First-principles data

r2SCAN meta-GGA gives ZnMoVTi (P4mm) an electron occupation of the 3d subshell per zinc atom of 9.9 and an E_F-referenced center of mass of the occupied Zn 3d partial DOS of -7.20 eV.
r2SCAN+rVV10 predicts that Tl3Se2S (Immm) has an electron occupation of the 6s subshell per thallium atom of 1.6, an E_F-referenced center of mass of the occupied Tl 6s partial DOS of -5.38 eV, an electron occupation of the 6p subshell per thallium atom of 1.3, an electron occupation of the 4p subshell per selenium atom of 4.4, an E_F-referenced center of mass of the occupied Se 4p partial DOS of -2.86 eV and an electron occupation of the 3p subshell per sulfur atom of 4.5.
r2SCAN+rVV10 predicts that ThSr₃Te₇ (Imm2) has an electron occupation of the 6d subshell per thorium atom of 2.5, an electron occupation of the 5f subshell per thorium atom of 0.6, an E_F-referenced center of mass of the occupied Th 5f partial DOS of -1.18 eV, an electron occupation of the 5s subshell per tellurium atom of 1.8, an E_F-referenced center of mass of the occupied Te 5s partial DOS of -10.36 eV and an electron occupation of the 5p subshell per tellurium atom of 4.7.
r2SCAN meta-GGA predicts that Au₃Ca₆N (P2₁/c) has an electron occupation of the 5d subshell per gold atom of 9.9, an E_F-referenced center of mass of the occupied Au 5d partial DOS of -4.71 eV, an electron occupation of the 2p subshell per nitrogen atom of 4.9 and an E_F-referenced center of mass of the occupied N 2p partial DOS of -2.47 eV.